Calculated properties

formula & space group & system & functional & remark & density of states within about 0.4 eV of the Fermi energy [states/eV per atom] \\
\hline
CoPt3Si4 & Pm & neutral platinum vacancy (site 2 of 3), cell size N_atoms = 32 & DFT-PBE & - & 0.255 \\
Ti2WNiSi4 & Pm & - & RPBE & - & 0.423 \\
ordered W0.5Mo0.5Al5 & P312 & neutral aluminum vacancy (site 3 of 5), cell size N_atoms = 36 & DFT-PBEsol & - & 0.284 \\
Ru2Ir2CuAl3 & I-4m2 & germanium incorporated on the aluminum sublattice (site 2 of 2), 16.7% Ge-doped & DFT-PBE & doubtful & 0.660 \\
Nb2Ti2CN3 & Cmmm & - & DFT-PBEsol & - & 0.386 \\
TaW & Cmmm & neutral nitrogen interstitial defect, cell size N_atoms = 32 & WC & - & 0.614 \\
RhPt & P4/mmm & - & AM05 & - & 1.566 \\
BaAl2 & Fd-3m & - & DFT-r2SCAN & - & 0.464 \\
PtPdGeSi & P21/m & - & r2SCAN+rVV10 & - & 0.254 \\
NbWS2Se2 & P-6m2 & bromine incorporated on the selenium sublattice, 12.5% Br-doped & DFT (LDA) & doubtful & 0.303 \\
ordered W0.5Mo0.5N & P63/mmc & - & DFT-PBE & - & 0.402 \\
HfTaC2 & R-3m & W substituting for Ta, 14.3% W & DFT-r2SCAN & - & 0.268 \\